When amorphous Si76Al24 oxynitride with 43% N is calculated with r2SCAN (remark: a learned potential made the glass), the static dielectric constant is 7.065.
When glassy GeTeSe (atomic ratio Ge:Te:Se = 14:36:50) is calculated with r2SCAN+rVV10 (remark: a learned potential made the glass), the static dielectric constant is 18.6.
When glassy SbPSe (atomic ratio Sb:P:Se = 50:11:39) is calculated with r2SCAN (remark: a learned potential made the glass), the static dielectric constant is 31.360.
When amorphous Si78Ca22 oxide is calculated with r2SCAN (remark: a learned potential made the glass), the static dielectric constant is 5.649.
We ran r2SCAN on amorphous Sb36As14Se50 (remark: a learned potential made the glass) and found that its static dielectric constant is 24.522.
We ran r2SCAN on glassy Zn–Al–In–O (20.3 at.% Zn, 15.9 at.% Al, 7.9 at.% In and 55.9 at.% O) (remark: a learned potential made the glass) and found that its static dielectric constant is 12.236.
When glassy Zn–In–Ga–Al–O (19.3 at.% Zn, 13.2 at.% In, 6.6 at.% Ga, 4.8 at.% Al and 56.1 at.% O) is calculated with r2SCAN (remark: a learned potential made the glass), the static dielectric constant is 14.082.
When glassy Hf–Zr–O–N (21.4 at.% Hf, 14.8 at.% Zr, 46.6 at.% O and 17.2 at.% N) is calculated with r2SCAN (remark: a learned potential made the glass), the static dielectric constant is 23.293.
When glassy Sn–Si–O (24 at.% Sn, 9.3 at.% Si and 66.7 at.% O) is calculated with r2SCAN (remark: a learned potential made the glass), the static dielectric constant is 10.313.
We ran r2SCAN+rVV10 on glassy SiTeSe (atomic ratio Si:Te:Se = 5:49:46) (remark: a learned potential made the glass) and found that its static dielectric constant is 25.9.
We ran r2SCAN on amorphous Ga30Zn29In21Al20 oxide (remark: a learned potential made the glass) and found that its static dielectric constant is 12.366.
When glassy Si–Al–B–Ba–O (19.1 at.% Si, 11 at.% Al, 3.7 at.% B, 2.9 at.% Ba and 63.2 at.% O) is calculated with r2SCAN (remark: a learned potential made the glass), the static dielectric constant is 5.769.